First-principles data

Cu3TaSe2S2 (Cmm2) by r²SCAN + spin-orbit coupling => Seebeck coefficient Sa of the undoped material at 900 K 87 μV/K, Sb (undoped, 900 K) 220 μV/K, thermopower S (undoped, c direction, 900 K) 136 μV/K
LaGeS3 (P21/c) by r2SCAN => mean longitudinal optical phonon energy 29 meV
Zn2TeSe (P-4m2) by r²SCAN+rVV10 and r²SCAN => second-order elastic constant C11 103 GPa, second-order elastic constant C12 27.7 GPa, second-order elastic constant C13 47.8 GPa, second-order elastic constant C33 81.0 GPa, second-order elastic constant C44 36.5 GPa, second-order elastic constant C66 17.2 GPa
CaGaAlSe4 (P4/nbm), p-type conduction by r²SCAN + spin-orbit coupling => Seebeck coefficient (1e+18 cm⁻³ doping, 600 K) 679 μV/K, Seebeck coefficient (1e+19 cm⁻³ doping, 600 K) 480 μV/K, Seebeck coefficient (1e+20 cm⁻³ doping, 600 K) 285 μV/K, Seebeck coefficient (1e+21 cm⁻³ doping, 600 K) 109 μV/K